wurtzite CdS; AM05; G (polycrystalline average): 18.6 GPa; polycrystalline Young's modulus E: 50.3 GPa; polycrystalline Poisson's ratio ν: 0.356; c11: 84.7 GPa; c12: 48.5 GPa; c13: 41.0 GPa; vs measured: shear modulus = 15 GPa (hexagonal, polycrystal, 293 K), Young's modulus = 45 GPa, Poisson's ratio = 0.38 (hexagonal, polycrystal, 293 K), C11 = 83.1 GPa (single crystal, 298 K), C12 = 53.2 GPa (hexagonal, single crystal, constant electric field), C13 = 47.9 GPa